{"compound": "baddeleyite-type hafnium oxide", "system": "N_i-Nb_Hf associate, charge 0, at a 3-fold site of O, C1 symmetry, local vibrational mode: the only one, mainly a stretch of O-N", "method": "r²SCAN", "remark": "its lab check passed, but had no case like this; the structure may be metastable in r2SCAN", "isotope shift of the harmonic wavenumber (¹⁵N in place of ¹⁴N at the defect's N) [cm-1]": -17.3, "isotope shift of the harmonic wavenumber (¹⁸O in place of ¹⁶O at an O 1.47 Å from the defect's N) [cm-1]": -19.9}